Crystal	Symmetry	System	Method	Remark	Result	experiment
LaIrCoSi2	I-4m2	-	SCAN	-	near-Fermi-level density of states (DOS, window half-width ≈ 0.2 eV) 0.350 states/eV per atom	-
CrAsSiO	Pmma	-	PBEsol+SOC	-	near-Fermi-level density of states (DOS, window half-width ≈ 0.2 eV) 0.438 states/eV per atom; largest on-site spin moment 2.336 μ_B; maximum magnitude of the site-projected orbital moment 0.012 μ_B	-
VMoNi₈ intermetallic	P4/m	+1.6% uniaxial strain parallel to [100]	PBEsol	-	near-Fermi-level density of states (DOS, window half-width ≈ 0.2 eV) 1.168 states/eV per atom; elastic strain energy 1.575 meV/atom; axial stress under uniaxial loading (tensile positive) 3.054 GPa	-
Pd₂NiSn₄ intermetallic	R3̄m	-	HSE06	-	near-Fermi-level density of states (DOS, window half-width ≈ 0.2 eV) 0.293 states/eV per atom	-
RuAu₇ intermetallic	Fm3̄m	same cell size and shape as RuIr₇	r²SCAN	-	near-Fermi-level density of states (DOS, window half-width ≈ 0.2 eV) 0.610 states/eV per atom; largest on-site spin moment 0.000 μ_B	-
Nb₂WMo₄ intermetallic	Fmm2	pressurized to 4 GPa	MS-PBEl	-	near-Fermi-level density of states (DOS, window half-width ≈ 0.2 eV) 0.530 states/eV per atom	-
VFeCoNi intermetallic	Pmmm	same cell size and shape as VFeCoAg	MVS	doubtful	near-Fermi-level density of states (DOS, window half-width ≈ 0.2 eV) 0.737 states/eV per atom; mean carrier speed at the Fermi energy 2.417 10⁵ m/s; electron spin polarization in an energy window around EF -78.51 %; largest on-site spin moment 2.668 μ_B	-
Ga₂Al₂N₃Sb	R3m	-	PBEsol	-	near-Fermi-level density of states (DOS, window half-width ≈ 0.2 eV) 0.117 states/eV per atom	-
CoPd₃ intermetallic	I4/mmm	-	r²SCAN	-	near-Fermi-level density of states (DOS, window half-width ≈ 0.2 eV) 0.855 states/eV per atom; mean carrier speed at the Fermi energy 3.401 10⁵ m/s; electron spin polarization in an energy window around EF -55.44 %; largest on-site spin moment 2.343 μ_B; local orbital moment on the most magnetic species 0.094 μ_B	CoPd3 (phase not stated): ordered moment 1.92 μB (for Co, neutron diffraction)
MnFeRhGe	F-43m	-1.6% biaxial strain in the (111) plane	PBEsol	-	near-Fermi-level density of states (DOS, window half-width ≈ 0.2 eV) 0.622 states/eV per atom; mean carrier speed at the Fermi energy 1.801 10⁵ m/s; electron spin polarization in an energy window around EF 90.05 %; largest on-site spin moment 2.951 μ_B; MAE (positive for easy axis) -0.020 meV/atom; uniaxial magnetocrystalline anisotropy constant Ku (positive for easy axis) -0.262 MJ/m³	-
titanium tantalum ruthenium silicide TiTaRu₂Si₄	P4mm	-	HSE06	-	near-Fermi-level density of states (DOS, window half-width ≈ 0.2 eV) 0.405 states/eV per atom	-
CuInSn intermetallic	R3̄m	-	HSE06	-	near-Fermi-level density of states (DOS, window half-width ≈ 0.2 eV) 0.365 states/eV per atom	-
cobalt molybdenum silicide CoMo₂Si₂	C2/m	-	optB88-vdW	-	near-Fermi-level density of states (DOS, window half-width ≈ 0.2 eV) 0.688 states/eV per atom	-
Ba2PdAg3Ga4	P-4m2	-	r²SCAN	-	near-Fermi-level density of states (DOS, window half-width ≈ 0.2 eV) 0.532 states/eV per atom	-
Mn₃Pd₄In intermetallic	I4/mmm	-	r²SCAN	not the ground state	near-Fermi-level density of states (DOS, window half-width ≈ 0.2 eV) 0.323 states/eV per atom; electron spin polarization in an energy window around EF -4.16 %; largest on-site spin moment 4.200 μ_B	-
La3Ru2Sn3	C2/m	-	LDA	-	near-Fermi-level density of states (DOS, window half-width ≈ 0.2 eV) 0.601 states/eV per atom	-
indium tin antimonide InSnSb	I4mm	-	PBEsol	-	near-Fermi-level density of states (DOS, window half-width ≈ 0.2 eV) 0.536 states/eV per atom; mean carrier speed at the Fermi energy 10.51 10⁵ m/s; c11 16.84 GPa; c12 61.38 GPa; c13 51.80 GPa; c33 45.80 GPa	-
strontium calcium yttrium telluride SrCa₂YTe₄	P2/m	-	HSE06	-	near-Fermi-level density of states (DOS, window half-width ≈ 0.2 eV) 0.278 states/eV per atom; shear modulus (VRH average) 26.60 GPa; Hill-averaged Young's modulus 66.33 GPa; Poisson's ratio from the Hill-averaged bulk and shear moduli 0.247; longitudinal acoustic velocity (polycrystalline average) 4.008 km s⁻¹; transverse acoustic velocity vT in polycrystalline form 2.323 km s⁻¹	-
vanadium nickel germanide VNiGe	P6̄m2	shear strain of +1.5% between the [0001] and [11̄00] directions	SCAN	-	near-Fermi-level density of states (DOS, window half-width ≈ 0.2 eV) 1.004 states/eV per atom; mean carrier speed at the Fermi energy 1.895 10⁵ m/s	-
tantalum molybdenum selenide TaMo₂Se₆	Cm	-2.4% (001) biaxial strain, out-of-plane dimension fixed	r2SCAN+D3(BJ)	-	near-Fermi-level density of states (DOS, window half-width ≈ 0.2 eV) 0.404 states/eV per atom; elastic strain energy 18.11 meV/atom; average in-plane stress (tensile positive) -5.903 GPa	-
Cu₂SnGeO₆	Pmm2	(001) biaxial strain, ε = -1.5%	r2SCAN+rVV10	-	near-Fermi-level density of states (DOS, window half-width ≈ 0.2 eV) 0.471 states/eV per atom	-
HfNb2MoC4	C2/m	+1.5% uniaxial strain along [001], other dimensions held	vdW-DF-C09	-	near-Fermi-level density of states (DOS, window half-width ≈ 0.2 eV) 0.425 states/eV per atom; elastic strain energy 3.992 meV/atom; axial stress under uniaxial loading (tensile positive) 7.388 GPa	-
NiPd₃ intermetallic	Cmmm	same cell size and shape as PtPd₃	MS0	-	near-Fermi-level density of states (DOS, window half-width ≈ 0.2 eV) 1.113 states/eV per atom; mean carrier speed at the Fermi energy 3.086 10⁵ m/s; electron spin polarization in an energy window around EF -64.97 %; largest on-site spin moment 1.193 μ_B	-
Mg₃Pt₂Sn₄ intermetallic	C2/m	-	r²SCAN	-	near-Fermi-level density of states (DOS, window half-width ≈ 0.2 eV) 0.324 states/eV per atom	-
Zn₂InBi₂ intermetallic	I4/mmm	same cell size and shape as Zn₂InSb₂	HSEsol+SOC	-	near-Fermi-level density of states (DOS, window half-width ≈ 0.2 eV) 0.298 states/eV per atom	-
magnesium titanium tantalum oxide MgTi₂TaO₆	R3	(0001) biaxial strain, ε = +1.6%	PBEsol	doubtful: the average over energy may be far from the value at the Fermi level itself, and can even change the other way	near-Fermi-level density of states (DOS, window half-width ≈ 0.2 eV) 0.453 states/eV per atom	-
Rh4CuAl5	P4/mmm	-	HSEsol	-	near-Fermi-level density of states (DOS, window half-width ≈ 0.2 eV) 0.157 states/eV per atom	-
barium vanadium manganese phosphide BaVMnP₂	I4̄m2	-	r²SCAN	doubtful	near-Fermi-level density of states (DOS, window half-width ≈ 0.2 eV) 0.379 states/eV per atom; electron spin polarization in an energy window around EF -42.60 %; largest on-site spin moment 3.110 μ_B	-
CoPtNi2Si4	I4mm	-	r²SCAN	-	near-Fermi-level density of states (DOS, window half-width ≈ 0.2 eV) 0.295 states/eV per atom	-
FeCo₅Ga₂ intermetallic	I4/mmm	-	r2SCAN-L	-	near-Fermi-level density of states (DOS, window half-width ≈ 0.2 eV) 0.705 states/eV per atom; electron spin polarization in an energy window around EF -49.30 %; largest on-site spin moment 2.830 μ_B	-
CrPt4CoP	P4/mmm	on the lattice of CrPt4PdP	r2SCAN+rVV10	-	near-Fermi-level density of states (DOS, window half-width ≈ 0.2 eV) 0.609 states/eV per atom; electron spin polarization in an energy window around EF 51.51 %; largest on-site spin moment 3.130 μ_B	-
ScHfIn₄ intermetallic	F4̄3m	-	HISS+SOC	-	near-Fermi-level density of states (DOS, window half-width ≈ 0.2 eV) 0.362 states/eV per atom	-